WC predicts that AlAs4In5P2 (Pmm2) (remark: doubtful: it includes the strain energy of another functional's geometry) has a ΔH_mix relative to In5AlP6 (Pmm2) and In5AlAs6 (Pmm2) of 4.711 meV per atom. PBE+D3(BJ) gives substitutional In on the Bi site (site 1 of 3) in tsumoite (BiTe) (site fraction 1/18) a cell length a of 4.397 Å, a c-axis lattice parameter of 23.89 Å, a mean dopant–neighbour distance over the 6 closest atoms of 3.069 Å and a volumetric strain based on volume per atom of -0.662 %. DFT-PBE gives a (1 0 0)-oriented surface of AsGa3PSb (Imm2) (slab thickness = 10.1 Å) a γ_surf of 0.53 J m⁻². PET-MAD-S 1.6 (machine-learned potential) predicts that ordered NbW0.5Mo0.5 (Cmmm) has a minimum optical phonon frequency ω_min at the Γ point (imaginary modes negative) of 84.33 cm-1. PET-OMat-S (machine-learned potential) gives the (001) surface of orthorhombic PtSi (Pnma) (9.0 Å film) a γ_surf of 1.37 J m⁻². DFT-PBEsol predicts that a neutral Ge-site vacancy (next to 4 Ge) in ordered Ge0.75Si0.25 (P-4m2) (supercell size: 32 atoms, chemical potential limit: Ge-rich) has a defect formation enthalpy ΔHf of 2.59 eV. PET-MAD-S 1.6 (machine-learned potential) gives the (100) surface of ε-Ti2N (P42/mnm) (5.0 Å film) a γ_surf of 2.83 J m⁻². DFT (LDA) predicts that rock-salt RbCl (Fm-3m) has a theoretical lowest direct band-gap energy E_dir of 4.602 eV. In experiments on it, the band gap is 8.3 eV.